Computed values

Formula; Space group; Case; Method; Remark; Result
a-SiO₂ slab with 4.1 surface OH per nm²; -; "tetrakis(dimethylamido)hafnium adsorbed on a full inhibitor layer of butylphosphonic acid (bound by BuPO3H2 + OH* → PC4H10O3* + H2O; 3.4 per nm²), surface cell area 1.45 nm²"; transition-state theory on HSE06-D3(BJ)//r²SCAN+rVV10; "not checked against measurements; one patch of a glass that a learned potential made; the slab has a lower form; with estimated vibrations"; log10 of the rate constant for non-dissociative desorption in s⁻¹ at 150 °C 11.9
(110) slab in vacuum with 4 cation layers cleaved from bulk α-PbO₂-type TiO₂ (space group Pbcn); -; indices in the a, b, c = 4.5, 5.5, 4.9 Å setting, adsorbate-free; LDA on r²SCAN+rVV10 geometries; "not checked against measurements; these methods wrongly put other TiO2 phases below rutile"; "relative energy with respect to the bulk rutile phase (P42/mnm) 294.5 meV per cation; bulk energy of the corresponding polymorph with respect to rutile (P42/mnm) -28.2 meV per cation"
electron-impact ion-pair formation from gas-phase PtBr(CO)₂ producing PtBr(CO)⁻ and CO⁺; -; -; B2GP-PLYP-D3(BJ)//ωB97X-D3(BJ); not checked against measurements; 0 K thermochemical threshold energy 11.35 eV
gas-phase reaction HfCp2(NEt2)2 → HfCp2(NEt2) + NEt2; -; -; ωB97M-V//PBE0-D3(BJ); not checked against measurements; "bond strength as the dissociation enthalpy at T = 298 K 303.8 kJ/mol; Gibbs free energy change of the reaction at 298 K and 1 bar 239 kJ/mol; Gibbs free energy change of the reaction at 500 K and 1 bar 195 kJ/mol; Gibbs free energy change of the reaction at 700 K and 1 bar 152 kJ/mol"
clean Si(001)-2×1, strained by −3.0% in its plane; -; "reaction Ge2H6(g) → GeH3* + GeH3* (dissociative adsorption; the two halves go to facing atoms of two dimer rows) at whichever two nearby dimer atoms give the lowest path (bare Si and bare Si), 2.22 nm² cell"; HSE06-D3(BJ)//r²SCAN+rVV10; "r2SCAN+rVV10 missed its lab check on barriers; a state with two lone dangling bonds may have a lower, spin-polarized form"; "energy barrier measured from the adsorbed state 0.62 eV; E_TS relative to separated reactants -0.30 eV; reverse barrier 1.89 eV; overall barrier height, largest energy difference between any state and a later, higher one 0.62 eV"
RuNbP; Pnma; geometry optimized at the r²SCAN level, axis convention b < a < c; LAK + Boltzmann transport with a constant relaxation time; "the same calculation in r2SCAN missed its lab check on Hall coefficients for a constant mean free path; so anisotropic that a polycrystal's value can lie far from the mean"; "ordinary Hall coefficient R_0 at 295 K in a weak field parallel to a (negative for electron-like carriers) -0.825 ×10⁻¹⁰ m³/C; 295 K ordinary Hall coeff. (low field, B along b, − for electrons, + for holes) -9.69 ×10⁻¹⁰ m³/C; low-field ordinary R_H (295 K, H ∥ c) -11.8 ×10⁻¹⁰ m³/C; 295 K ordinary Hall coeff. (low field, avg. over directions, − for electrons, + for holes) -7.43 ×10⁻¹⁰ m³/C"
rock-salt TiC; Fm3̄m; Mn substituting for Ti (MnTi); DFT (PBEsol); not checked against measurements; "formation energy relative to the unstrained crystal at -1.5% hydrostatic volume strain -86 meV; formation energy relative to the unstrained crystal at +1.5% hydrostatic volume strain 81 meV; ΔE_f at -2% biaxial strain in the (001) plane -196 meV; ΔE_f at +2% biaxial strain in the (001) plane 154 meV; change in defect formation energy at -1% strain under uniaxial stress along [100] -37 meV; change in defect formation energy at +1% strain under uniaxial stress along [100] 33 meV"
gas-phase dissociative ionization e⁻ + AlMe3(OH2) → AlMe2(OH2)⁺ + CH3 + 2 e⁻; -; -; PBE0-D3(BJ)//ωB97X-D3(BJ); not checked against measurements; 0 K thermochemical threshold energy 8.53 eV
Cl-terminated Ge(001)-(2×1) except at the reaction site; -; reaction H* + H* → H2(g) (recombinative desorption) at the two atoms of one dimer (Ge-H and Sn-H), 2.56 nm² supercell; r²SCAN+rVV10; "this method missed its lab check on barriers; the surface rearranged as it relaxed"; "activation barrier 1.75 eV; reverse barrier from the adsorbed products 0.89 eV"
wurtzite AlN with Zn on 4.17% of the cation sites and Ti on 4.17% of the cation sites; -; stress-free, one quasi-random Al44Zn2Ti2N48 cell, lowest unconstrained path found for polarization reversal in 48 formula units; DFT-LDA; not checked against measurements; transition-state energy for polarization switching, relative to the initial polar state 88.7 meV per formula unit
amorphous InGaZnO4 of low density (5.24 g/cm³); -; "Ga atom (bonded to 4 O; 3.29 Å from the defect) at an O vacancy (charge 0; the missing O was bonded to 2 Ga and 1 Zn; nearest metals Ga at 1.4 Å, Ga at 1.6 Å, Zn at 2.2 Å, Ga at 3.3 Å and In at 3.3 Å)"; r2SCAN meta-GGA; "not checked against measurements; a learned potential made the glass; with the core hole its sign may differ"; "initial-state ΔBE(Ga 1s) vs. the Ga mean in the defect-free film 0.10 eV; initial-state Ga 1s core-level binding energy shift relative to the same atom in the defect-free structure -0.08 eV"
In-Ga-Zn oxide (amorphous, 2:2:1 metal atomic ratio); -; "O atom (bonded to 2 In and 2 Ga; 3.82 Å from the defect) at interstitial H (charge +1; as a hydroxyl; nearest metals In at 2.6 Å, In at 2.8 Å, In at 2.9 Å, In at 3.0 Å and Ga at 3.1 Å)"; r2SCAN meta-GGA; "such values missed their lab check; a learned potential made the glass"; "¹⁷O QCC (C_Q) -2.35 MHz; asymmetry parameter of the nuclear quadrupole interaction 0.42"
a single Cu adatom on one layer of pseudomorphic Cu on Ta(110); -; -; r²SCAN+rVV10; "not checked against measurements; the search for paths was incomplete; the adatom is metastable, as it's lower once it enters or rearranges the surface; a saddle lies slightly off the traced path; the adatom is partly embedded, or the surface buckles under it; the added element's arrangement is assumed"; "adatom migration barrier for hopping in the most favorable direction 0.105 eV; exchange diffusion barrier with a surface atom 0.043 eV"
chlorinated m-HfO₂(1̄11) with 9.2 Cl/nm²; -; reaction HfH4* → Hf vacancy + HfH4(g) at a top Hf atom (originally bonded to 4 O and 3 Cl), 1.31 nm² supercell; HSE06-D3(BJ)//r²SCAN+rVV10; "not checked against measurements; includes the strain of a crowded layer; may include a rearrangement of the surface"; energy required for desorption of the etch product 6.23 eV
the reaction HCl* → Cl* + H* on N-terminated ε-TaN(10-11); -; -; optB88-vdW//rev-vdW-DF2; "the same calculation in rev-vdW-DF2 missed its lab check; no saddle, as the path falls straight to the products; a reactant or product has no intact minimum"; energy of the highest point on the proposed path relative to the gas-phase reactant -0.94 eV
one Ti atom filling a single Si vacancy 1.9 Å beneath the Co/Si-terminated (110) facet of CoSi₂; -; -; rev-vdW-DF2; this method missed its lab check on pure metals; "substitutional energy of Ti at the Si site (μ_Ti and μ_Si from the pure solids) -0.39 eV; seg. energy (ref. like site at depth 3.8 Å, negative favors this site) -0.07 eV"
clean NiSi(010) (Pnma setting, b the shortest axis); -; "C atom (in C2H3O; bonded to 3 H and C) of reacted acetic acid (split into C2H3O (on Ni and Si) and OH (on Si)), areal coverage of 0.89 per square nanometer"; PBEsol ΔSCF on r²SCAN+rVV10 geometries; "its lab check passed, but had no case like this; the thin slab distorts; the surface is metastable, as it has a lower form; other products may be lower"; C 1s binding energy (referenced to the Fermi level, calibrated to one measured line) 284.28 eV
vapor-phase conversion of MoO₂Br₂ and CH₃ into MoO₂Br and CH₃Br by an abstraction mechanism; -; -; ωB97M-V//ωB97X-D3(BJ); -; "κ_Eckart (highest TS, 100 °C) 1.2; κ_Eckart (highest TS, 200 °C) 1.1; κ_Eckart (highest TS, 300 °C) 1.1; κ_Eckart (highest TS, 400 °C) 1.1"
RhLaGe₃; I4mm; structure optimized with r2SCAN; r²SCAN + Boltzmann transport with a constant mean free path; "this method missed its lab check; the bands' parts of the mean Hall coefficient nearly cancel, so unequal scattering could change even its sign"; "1/(e·abs(mean R_H)) at 295 K 3.31 ×10²² cm⁻³; ratio of Hall mobility to mean free path (in nm) at 295 K 0.964 cm² V⁻¹ s⁻¹"
Pt/a-HfO₂/Pt metal–insulator–metal (MIM) stack with (111) electrode faces; -; interface (2); HSE06 hybrid DFT; "one small model of the interface; run without spin; this method failed its lab check"; E_CBM(oxide) − E_F 3.43 eV
first transition state in the aqueous cleavage of the Si-O bond of Si(CH3)3-OSiH3 (a cluster model of a low-k organosilicate) by F⁻ with NH4⁺; -; "3 further explicit waters, etchant at 1 mol/L, its parts already together, associative path; at this point: Si-F forms"; ωB97M-V/SMD//B3LYP-D4; -; "Wiberg bond order between the central Si and the leaving O 0.54; intrinsic atomic orbital (IAO) charge on the Si center 1.54 e; q_IAO(leaving O) -1.01 e; WBI(Si–F, forming) 0.20"
amorphous In-Ga-Zn oxide (In:Ga:Zn = 1:1:2); -; O atom (neighbours Ga at 1.83 Å (which has 4 O), Ga at 1.96 Å (5 O), Zn at 2.00 Å (4 O)), defect-free, quenched sample 1, 1 eV broadening, energy scale calibrated to ZnO's measured peak; r²SCAN with a full core hole; "such values missed their lab check; a learned potential made the glass"; "oxygen K-edge photoabsorption onset (defined by σ reaching 0.25 Mb) 532.15 eV; normalized first moment of the O K-edge XAS spectrum over 528–548 eV 538.94 eV; E_peak (O K-edge XAS, peak 1 of 3) 533.8 eV; energy position of oxygen K-edge XANES peak 2 of 3 541.5 eV; O K-edge XANES peak position (peak 3 of 3) 547.3 eV"
MgO; -; Mn interstitial (Mnᵢ); r²SCAN with HSE06 band edges; "a lower state may be missing; the guest may have taken a host atom's site; a further charge may be stable"; max. stable charge state q 4 e
t-Hf₀.₅Zr₀.₅O₂:Zn (P42/nmc) with 3.12% Zn on the cation sublattice and 1.56% charge-compensating V_O on the O sublattice; -; cell and ions relaxed to zero stress, single Zr₁₆Hf₁₅ZnO₆₃ SQS cell; r²SCAN+rVV10; -; average volume per cation 33.29 Å3
gas-phase reaction GaCl(NH2)2 → GaCl(NH2) + NH2; -; -; PBE0-D3(BJ); -; "Ga-L bond length in the reactant (L = leaving ligand, bound through N) 1.798 angstrom; total Wiberg-Mayer bond order to the leaving ligand 0.98; relaxed force constant (1/compliance constant) of the scissile bond 318 N/m; net charge on the dissociating ligand in the undissociated reactant from Bader analysis -0.53 e; unrelaxed electronic dissociation energy 377 kJ/mol"
wurtzite Al₀.₆₇Sc₀.₃₃N with 12.5% Ca on the cation sublattice compensated by V_N on 4.17% of N sites; -; cell and ions relaxed to zero stress, one Al₂₆Sc₁₆Ca₆N₄₆ SQS cell, single ferroelectric domain; HSE06 hybrid DFT; "not checked against measurements; linear only in small strains"; "e33 piezoelectric coefficient 3.03 C/m²; e31 piezoelectric coefficient -0.64 C/m²; e15 piezoelectric coefficient -0.25 C/m²; e31,f -3.04 C/m²"
R-type WS₂/MoS₂ heterobilayer (WS₂ on top) with AbA BcB stacking; -; anions in capital letters, lowest plane first, strained to remove the lattice mismatch, gate-doped equally from both sides, carrier distribution at 300 K, atoms not allowed to move; r²SCAN+rVV10; "not checked against measurements; rough if the carriers fill a light pocket"; "Fermi-level offset E_F − E_v at a p-type sheet carrier concentration of 3×10¹³ cm⁻² -71 meV; Fermi-level offset E_F − E_v at a p-type sheet carrier concentration of 1×10¹³ cm⁻² -10 meV; Fermi-level offset E_F − E_v at a p-type sheet carrier concentration of 0.3×10¹³ cm⁻² 30 meV; Fermi-level offset E_F − E_c at an n-type sheet carrier concentration of 0.3×10¹³ cm⁻² -26 meV; Fermi-level offset E_F − E_c at an n-type sheet carrier concentration of 1×10¹³ cm⁻² 15 meV; Fermi-level offset E_F − E_c at an n-type sheet carrier concentration of 3×10¹³ cm⁻² 64 meV"
H₂* → 2 H* on EtCp/Ir(111) at 2.5 EtCp nm⁻²; -; supercell area of 1.61 nm²; RPBE//rev-vdW-DF2; the saddle is mainly another motion than the bond's breaking; "E_TS − E(separately adsorbed products) 1.27 eV; E_TS relative to the gas-phase reactant 0.80 eV"
gaseous Ti(iPr)Cl3; -; -; PBE0-D3(BJ); -; "electric dipole moment 2.52 D; E_HOMO -7.83 eV; calculated HOMO–LUMO gap 4.96 eV; zero-point vibrational energy (ZPVE) 252.7 kJ/mol; entropy at 298 K and standard pressure 439 J/(mol K); harmonic ν̃ of the most intense IR band 499 cm^-1"
gaseous POBr2; -; name: dibromooxophosphorus; ωB97M-V//ωB97X-D3(BJ); -; "Br 4p weight in the excess-electron MO of the relaxed anion 44 %; O 2p weight in the excess-electron MO of the relaxed anion 22 %; P 3p weight in the excess-electron MO of the relaxed anion 15 %; P 3s weight in the excess-electron MO of the relaxed anion 15 %; √⟨r²⟩ of the excess-electron orbital at the anion's equilibrium structure 2.1 angstrom"
bare Mo(110); -; "reaction Mo(CO)6 → Mo(CO)5* + CO* at a full inhibitor layer of trimethoxy(propyl)silane (bound by Si(nPr)(OMe)3 → SiC5H13O2* + CH2O* + ½ H2; 2.0 per nm²), 1.54 nm² cell"; rev-vdW-DF2//r²SCAN+rVV10; "not checked against measurements; other bonds change too; the inhibitors move aside, over an unknown barrier"; ΔE_r for forming the adsorbed products from the non-interacting reactants -2.11 eV
Heusler SnNi₂Mg; -; monocrystalline with (111) top facet, current flow in the plane of that facet and normal to [101̄], zero surface specularity; r²SCAN + a Boltzmann size-effect model; "not checked against measurements; its bulk resistivity comes from a calculation that missed its lab check"; "thin-film resistivity at 295 K and 5 nm thickness 17.3 uOhm cm; thin-film resistivity at 295 K and 10 nm thickness 13.1 uOhm cm; thin-film resistivity at 295 K and 20 nm thickness 10.8 uOhm cm"